Calculated properties

[r2SCAN-D4//ωB97X-D3(BJ)] the gas-phase dissociation W(O)Et4 → W(O)Et3 + C2H5 (remark: not checked against measurements): bond dissociation energy at 0 K = 1.71 eV
[r²SCAN] tetragonal Ru2Al3 (I4/mmm, No. 139), vanadium diffusing by the vacancy mechanism, on Ru's site, paired with a vacancy of Ru, rich limits set by the pure elements or spontaneous vacancies, ignoring other compounds (remark: this method missed its lab check; an upper bound; diffusion in real samples may be far faster): activation energy of diffusion with equilibrium vacancies (Ru-rich) = 5.61 eV, activation energy of diffusion with equilibrium vacancies (Al-rich) = 3.70 eV
[HSE06 on r2SCAN geometries] amorphous In-Zn oxide (In:Zn = 1:5), O atom (bonded to 1 In and 3 Zn; 2.97 Å from the defect) at an O vacancy holding one H (charge +1; as H on metal; the missing O was bonded to 2 In and 2 Zn; nearest metals Zn at 2.0 Å, Zn at 2.0 Å, In at 2.2 Å, In at 2.9 Å and Zn at 3.2 Å) (remark: such values missed their lab check; a learned potential made the glass): quadrupole coupling C_Q of ¹⁷O = -3.48 MHz
[PBEsol] wurtzite Zn0.67Mg0.33O with Si on 4.17% of the cation sites and compensating vacancies on 4.17% of the cation sites, stress-free, one quasi-random Zn28Mg16Si2O48 cell, uniform polarization reversal through the layered hexagonal structure (remark: not checked against measurements): switching barrier = 43.2 meV per formula unit, energy of the reversed state relative to the start, with the dopants left in place = -4.5 meV per formula unit, spontaneous polarization (half the charge switched along c) = 80.5 μC/cm²
[DD-r2SCAN] diamond cubic Si, complex formed by vanadium at an interstitial site and Au at a substitutional site, net spin 2 μB at charge +2 and 1 μB at charge +1 (remark: may be a broken-symmetry spin state; such values missed their lab check): emission width at 0 K (electron capture at charge +2) = 0.10 eV
[r²SCAN] amorphous InGaO_x (In/Ga = 3/1), In atom (bonded to 5 O; 3.55 Å from the defect) at an O vacancy (charge +2; the missing O was bonded to 4 In; nearest metals In at 2.1 Å, In at 2.2 Å, In at 2.4 Å, In at 2.6 Å and In at 3.5 Å) (remark: such values missed their lab check, which had only other elements; a learned potential made the glass; the structure isn't a minimum in HSE06): quadrupole coupling C_Q of ¹¹⁵In = 286 MHz, field-gradient asymmetry η = 0.65
[r2SCAN+rVV10] bare W(110), N atom (bonded to 2 H, and to 2 W of the surface) of intact adsorbed NH2, coverage 0.88 per nm² (remark: at best metastable, as a reacted form is lower): shortest bond length N-H = 1.01 Å, longest bond length N-H = 1.02 Å, bond length N-W (to the surface) = 2.17 Å, height above the adsorbate-free surface's top heavy atom = 1.8 Å
[PBE0-D3(BJ)//ωB97X-D3(BJ)] Mg(OH)(Me-amd) + e⁻ → Mg(OH)⁻ + Me-amd (gas-phase DEA), Me-amd: N,N'-dimethylacetamidinato (remark: not checked against measurements): thermochemical threshold energy at 0 K = 3.02 eV
[r2SCAN ΔSCF] amorphous HfO2 between Ti3AlC(001) electrodes, C atom (bonded to 5 Ti at 2.04 to 2.10 Å; 2.1 Å from the defect's centre; 1.9 Å into the electrode from the electrode's outer plane) at a Ti vacancy (in the electrode's outer plane) in a stack (remark: atoms' shifts narrowly missed their lab check; one small model of the interface; the stack's own moments are left out): core-level C 1s binding energy (from the Fermi level, calibrated to one measured line) = 281.74 eV, core-level C 1s binding-energy shift (relative to the mean line inside the electrode without the defect) = -0.36 eV
[r2SCAN on HSE06 geometries] alpha-quartz GeO2, Si_Ge-Al_Ge complex, charge +1, spin 1, about C1 symmetry, nucleus: O with 1 Al at 1.68 Å and 1 Ge at 1.73 Å, 2.95 Å from the atom with the most spin (remark: in a test radical the isotropic part was over 25% off the all-electron value): isotropic ¹⁷O hyperfine coupling a = -11.4 MHz, axial ¹⁷O hyperfine coupling b (A∥ = a + 2b) = -9.00 MHz
[HSE06 ΔSCF on r2SCAN+rVV10 geometries] clean bixbyite In2O3(111) surface, surface In atom (bonded to 5 O, and to Cl of the adsorbate; 0.9 Å below the adsorbate-free surface's top heavy atom) beside intact adsorbed HfCl4, coverage 0.56 per nm² (remark: its lab check passed, but had no case like this; partly dissociated, with a bond stretched by over 18%; at best metastable, as a reacted form is lower): core-level In 3d5/2 binding-energy shift (relative to the substrate's own line) = 0.21 eV
[HSE06] zinc-blende GaAs (F-43m), O on As's site next to Sn on Ga's site, charge +1, spin 1/2, about C3v symmetry, nucleus: Ga with 1 O at 2.03 Å and 3 As at 2.44 to 2.51 Å, 3.82 Å from the atom with the most spin, mean of 3 alike (remark: this charge is never the stable one; the isotropic part lacks core polarization): isotropic ⁶⁹Ga hyperfine coupling a = -10.2 MHz, axial ⁶⁹Ga hyperfine coupling b (A∥ = a + 2b) = 1.86 MHz
[DD-PBE0 on HSE06 geometries] m-ZrO2, Be_Zr center, charge -1, spin 1/2, about C1 symmetry, nucleus: Zr with 7 O at 2.03 to 2.38 Å, 2.12 Å from the atom with the most spin (remark: this charge is never the stable one): quadrupole coupling eQVzz/h of ⁹¹Zr = -34.8 MHz, net spin on the atom (in its Voronoi cell) = -0.016 electrons
[r²SCAN] As dangling bond (backed by two Ga and one Al) with added SH near the interface of Al2O3 on As-terminated GaAs(001), 1.0 Å into the GaAs from interface 2, the lower As-terminated (001) face of GaAs against Al2O3 (remark: one site in one model; shallow levels aren't counted; a lower structure may be missing; the passivant also bonds to other atoms): stable charge across the gap of GaAs = 0.00 e
[optB88-vdW//rev-vdW-DF2] Ni(iPr-dad)2 adsorbed on Ni/Si-terminated NiSi(111) precovered with 0.6 iPr-dad per nm², 1.54 nm² cell, iPr-dad: 1,4-diisopropyl-1,4-diazabutadiene (remark: the same calculation in rev-vdW-DF2 missed its lab check on clean surfaces; the layer rearranges into a higher form than its reference, and a lower one may exist): adsorption energy (negative if bound) = -1.43 eV, change in adsorption energy from the clean surface (positive if weaker) = 0.63 eV
[r2SCAN on r2SCAN+rVV10 geometries] bare cubic TaN(100), distorted, surface Ta atom (bonded to 5 N, and to Cl of the adsorbate; 0.5 Å below the adsorbate-free surface's top heavy atom; one of 3 alike) beside reacted GaCl3 (split into Cl2Ga (on Ta) and Cl (on Ta)), coverage 0.65 per nm² (remark: the thin slab distorts; the surface is metastable, as it has a lower form; other products may be lower): Bader charge of Ta (ground state) = 2.00 e, Bader charge of Ta (with the core hole, counting its charge) = 1.49 e, range of the initial-state Ta 4f7/2 shifts over the like atoms (highest less lowest) = 0.11 eV